First-principles data

* nickel monosilicide (NiSi) (Pnma, No. 62), C at a vacancy trap on the Ni sublattice: r2SCAN+rVV10 on rescaled r2SCAN geometries (remark: not checked against measurements) log₁₀ c<sub>v</sub> for 50% C trapping at 100 °C (c<sub>v</sub> in vacancies per host atom) -25.7, log₁₀ c<sub>v</sub> for 50% C trapping at 400 °C (c<sub>v</sub> in vacancies per host atom) -14.2, log₁₀ c<sub>v</sub> for 50% C trapping at 800 °C (c<sub>v</sub> in vacancies per host atom) -8.9
* diniobium nitride (Nb<sub>2</sub>N) (P-31m, No. 162), C at a vacancy trap on the N sublattice, energetically most favorable N site: r2SCAN+rVV10 on rescaled r2SCAN geometries (remark: not checked against measurements; the lowest interstitial has a host atom off its site, which may take a high barrier to reach; in the undisturbed crystal it would dissolve less, bind to vacancies more strongly and perhaps move faster) log₁₀ c<sub>v</sub> for 50% C trapping at 100 °C (c<sub>v</sub> in vacancies per host atom) -27.0, log₁₀ c<sub>v</sub> for 50% C trapping at 400 °C (c<sub>v</sub> in vacancies per host atom) -14.8, log₁₀ c<sub>v</sub> for 50% C trapping at 800 °C (c<sub>v</sub> in vacancies per host atom) -9.2